DFT results

Calculations on the reaction Hf(CH3O)(MeCp)* → Hf(MeCp)* + CH3O* on Hf/N-terminated HfN(100) with r2SCAN+rVV10//rev-vdW-DF2 (remark: the same calculation in rev-vdW-DF2 missed its lab check) yield an intrinsic activation energy of the surface step, from the adsorbed reactant of 1.66 eV. With RPBE//rev-vdW-DF2, we obtain for the reaction Rh(EtCp)(cod)* → Rh(cyclo[CCH2CH2CHCHCH2CH2CH])(EtCp)* + H* on Rh(100) (cod: 1,5-cyclooctadiene) (remark: an adsorbed state has a lower form, perhaps behind a barrier; the path may rise further; only an estimate, as no saddle converged; further bonds break past the saddle; the reactant is unbound in this method, so this means little) an intrinsic activation energy of the surface step, from the adsorbed reactant of 0.06 eV. Calculations on the reaction AlHI2* → AlI2* + H* on Al-terminated D023-ZrAl3(110) with RPBE//rev-vdW-DF2 yield an intrinsic activation energy of the surface step, from the adsorbed reactant of 0.30 eV and an E_TS relative to the gas-phase reactant of -1.47 eV. Calculations on Co(CO)3(NO)* → Co(CO)3* + NO* on Si-terminated CoSi2(111) with 2.7 N(CH3)2 nm⁻² preadsorbed (in-plane cell area 1.12 nm²) with rev-vdW-DF2 (remark: this method missed its lab check on clean surfaces' barriers; DFT didn't follow the whole path) yield an intrinsic activation energy of the surface step, from the adsorbed reactant of 0.27 eV. With RPBE//rev-vdW-DF2, we obtain for surface SiH3N(CH3)2 splitting into N(CH3)2 and SiH3, all adsorbed, on Ni/Si-terminated NiSi(111) precovered with 2.6 PF3 per nm² (in-plane cell area 1.16 nm²) (remark: the layer rearranges into a higher form than its reference, and a lower one may exist; an adsorbed state may be short-lived; the saddle has no imaginary mode on a rigid slab; the reactant is unbound in this method, so this means little) an intrinsic activation energy of the surface step, from the adsorbed reactant of 0.09 eV. Calculations on Ir(acac)3* -> Ir(acac)2* + acac* on Ir(111), CO precoverage 3.7 per nm² (1.61 nm² cell, acac: acetylacetonate) with rev-vdW-DF2 (remark: this method missed its lab check on clean surfaces' barriers; DFT didn't follow the whole path) yield an intrinsic activation energy of the surface step, from the adsorbed reactant of 1.27 eV. With rev-vdW-DF2, we obtain for the reaction Ru(CH2CHCHCH2)(PhEt)* → Ru(CH2CHCHCH)(PhEt)* + H* on Ru(0001) (PhEt: ethylbenzene) (remark: this method missed its lab check; a bond is so stretched that an adsorbate may be little more than its pieces) an intrinsic activation energy of the surface step, from the adsorbed reactant of 0.45 eV. With r2SCAN+rVV10//rev-vdW-DF2, we obtain for loss of one O atom from adsorbed MoOCl3 to the surface, forming MoCl3* and O*, on Si-terminated Mo5Si3(110) (remark: the same calculation in rev-vdW-DF2 missed its lab check; a bond is so stretched that an adsorbate may be little more than its pieces; the barrier may be far too high, as the path may not begin at the reactant's lowest pose) an intrinsic activation energy of the surface step, from the adsorbed reactant of 0.67 eV. With r2SCAN+rVV10//rev-vdW-DF2, we obtain for the reaction Cu(CH3C(O)CHC(CH2)O)(P(CH3)3)* → Cu(P(CH3)3)* + CH3C(O)CHC(CH2)O* on Al/Cu-terminated η2-CuAl(001) (axes b < c < a) (remark: the same calculation in rev-vdW-DF2 missed its lab check; a bond is so stretched that an adsorbate may be little more than its pieces) an intrinsic activation energy of the surface step, from the adsorbed reactant of 0.20 eV. Calculations on the dissociation of adsorbed SiCl3F into adsorbed SiCl2F and Cl on the Si/Ti-terminated Ti5Si3(0001) surface with rev-vdW-DF2 (remark: this method missed its lab check; the program warned about an electronic state; the barrier may be too low, as DFT didn't follow the whole path) yield an intrinsic activation energy of the surface step, from the adsorbed reactant of 0.01 eV and an E_TS relative to the gas-phase reactant of -2.38 eV. With rev-vdW-DF2, we obtain for loss of one H atom from adsorbed CH3CH(CH2)CH3 to the surface, forming CH3C(CH2)CH3* and H*, on Al-terminated Ni2Al3(10-11) (remark: this method missed its lab check; the barrier may be too low, as DFT didn't follow the whole path) an intrinsic activation energy of the surface step, from the adsorbed reactant of 0.89 eV. With rev-vdW-DF2, we obtain for the cleavage of CH3CH(CH3)CH3* into CH3CH(CH2)CH3* and H* on the Al/Cu-terminated (101) surface of θ-phase CuAl2 (remark: this method missed its lab check) an intrinsic activation energy of the surface step, from the adsorbed reactant of 1.62 eV and an E_TS relative to the gas-phase reactant of 1.28 eV. With rev-vdW-DF2, we obtain for the reaction Ru(C6H6)(chd)* → Ru(chd)* + C6H6* on Al-terminated RuAl(100) precovered with 4.3 C2H5 per nm² (1.61 nm² cell, chd: 1,3-cyclohexadiene) (remark: this method missed its lab check on clean surfaces' barriers; the barrier may be too high, as the path starts above the reactants' lowest state; the saddle has no imaginary mode on a rigid slab) an intrinsic activation energy of the surface step, from the adsorbed reactant of 1.90 eV and an E_TS relative to the gas-phase reactant of 1.38 eV. Calculations on the reaction Sc(Me-amd)2* → Sc(CH3NC(CH3)NCH2)(Me-amd)* + H* on Sc/Si-terminated ScSi(010) (axes c < a < b) (Me-amd: N,N'-dimethylacetamidinate) with rev-vdW-DF2 (remark: this method missed its lab check) yield an intrinsic activation energy of the surface step, from the adsorbed reactant of 0.97 eV. With RPBE//rev-vdW-DF2, we obtain for the reaction Al(CH3)2Cl* → Al(CH3)Cl* + CH3* on Al/Co-terminated CoAl(110) precovered with 14.3 Al per nm² (0.91 nm² cell) (remark: it may split as it lands) an intrinsic activation energy of the surface step, from the adsorbed reactant of 0.03 eV. Calculations on the reaction HCO* → CH* + O* on Al-terminated NiAl(100) with RPBE//rev-vdW-DF2 yield an intrinsic activation energy of the surface step, from the adsorbed reactant of 0.44 eV. Calculations on the reaction Si3H8* → SiH3SiH2* + SiH3* on Co/Si-terminated CoSi(100) precovered with 3.2 Me-amd per nm² (1.56 nm² cell, Me-amd: N,N'-dimethylacetamidinate) with rev-vdW-DF2 (remark: this method missed its lab check on clean surfaces' barriers; it may split as it lands; the layer has a lower arrangement that the search missed; the barrier may be far too high, as the path may not begin at the reactant's lowest pose; the barrier may be too low, as DFT didn't follow the whole path) yield an intrinsic activation energy of the surface step, from the adsorbed reactant of 1.78 eV. With optB88-vdW//rev-vdW-DF2, we obtain for the surface reaction SiCl4* → SiCl3* + Cl* on CsCl-type RuSi (110), Ru/Si-terminated, carrying 6.2 Cl per nm² beforehand (in-plane cell area 0.97 nm²) (remark: the same calculation in rev-vdW-DF2 missed its lab check on clean surfaces' barriers; the search may have missed a lower arrangement of the layer; DFT didn't follow the whole path) an intrinsic activation energy of the surface step, from the adsorbed reactant of 1.55 eV and an E_TS relative to the gas-phase reactant of 1.09 eV. Calculations on SiH3CH3(ads) → CH3(ads) + SiH3(ads) on TaSi2(10-12) (Si termination, Si precoverage 11.8 nm⁻²) (in-plane cell area 1.53 nm²) with RPBE//rev-vdW-DF2 (remark: the reactant is unbound in this method, so this means little) yield an intrinsic activation energy of the surface step, from the adsorbed reactant of 1.52 eV. Calculations on the decomposition of surface-bound CH3C(CH2)(CH3)NH2 to surface-bound CH3C(CH)(CH3)NH2 and hydrogen adatom on W(110) with RPBE//rev-vdW-DF2 yield an intrinsic activation energy of the surface step, from the adsorbed reactant of 0.61 eV. Calculations on the reaction Mo(PF3)6* → Mo(PF3)5* + PF3* on Mo/N-terminated β-Mo2N(001) with RPBE//rev-vdW-DF2 (remark: a lower path, on which other bonds change too, may exist; only an estimate, as no saddle converged; further bonds break past the saddle; the reactant is unbound in this method, so this means little) yield an intrinsic activation energy of the surface step, from the adsorbed reactant of 1.93 eV. With optB88-vdW//rev-vdW-DF2, we obtain for the reaction Mo((CH3)3CN)2Cl2* → Mo((CH3)3CN)Cl2* + (CH3)3CN* on Mo(110) precovered with 9.1 CO per nm² (1.75 nm² cell) (remark: the same calculation in rev-vdW-DF2 missed its lab check on clean surfaces' barriers; the surface itself rearranges; the layer rearranges into a higher form than its reference, and a lower one may exist; it may split as it lands; a ligand has nearly left the adsorbed molecule; the barrier may be far too high, as the path may not begin at the reactant's lowest pose; only an estimate, as no saddle converged) an intrinsic activation energy of the surface step, from the adsorbed reactant of 1.55 eV. Calculations on the reaction Ti(CH3)(NH2)Cp2* → Ti(NH2)Cp2* + CH3* on N/Ti-terminated TiN(100) with optB88-vdW//rev-vdW-DF2 (remark: the same calculation in rev-vdW-DF2 missed its lab check; only an estimate, as no saddle converged) yield an intrinsic activation energy of the surface step, from the adsorbed reactant of 0.40 eV. Calculations on the decomposition of adsorbed SiCl4 to adsorbed SiCl3 and adsorbed Cl on silicon-terminated tetragonal WSi2(112) with 14.5 extra silicon atoms preadsorbed per square nanometer (in-plane cell area 1.24 nm²) with rev-vdW-DF2 (remark: this method missed its lab check on clean surfaces' barriers; an adsorbed state may be short-lived; the search may have missed a lower arrangement of the layer; the saddle is mainly another motion than the bond's breaking) yield an intrinsic activation energy of the surface step, from the adsorbed reactant of 0.42 eV. Calculations on the reaction SiHCl3* → SiHCl2* + Cl* on Si-terminated tetragonal MoSi2(112) precovered with 14.5 F per nm² (1.24 nm² cell) with optB88-vdW//rev-vdW-DF2 (remark: the same calculation in rev-vdW-DF2 missed its lab check on clean surfaces' barriers; the surface itself rearranges; the layer has a lower arrangement that the search missed; the layer rearranges into a higher form than its reference, and a lower one may exist; may include a further rebuilding of the surface) yield an intrinsic activation energy of the surface step, from the adsorbed reactant of 3.14 eV. Calculations on Al(CH3)3(ads) → Al(CH3)2(ads) + CH3(ads) on Al3Ti(110) (Al termination, Al precoverage 17.1 nm⁻²) (in-plane cell area 1.4 nm²) with rev-vdW-DF2 (remark: this method missed its lab check on clean surfaces' barriers; the surface itself rearranges) yield an intrinsic activation energy of the surface step, from the adsorbed reactant of 0.17 eV, a transition-state energy relative to the separately adsorbed products of 0.27 eV and an E_TS relative to the gas-phase reactant of -0.53 eV. Calculations on the reaction Hf(N(CH3)2)4* → Hf(CH3NCH2)(N(CH3)2)3* + H* on Si-terminated HfSi(210) (axes b < c < a) with RPBE//rev-vdW-DF2 (remark: the reactant is unbound in this method, so this means little) yield an intrinsic activation energy of the surface step, from the adsorbed reactant of 0.94 eV.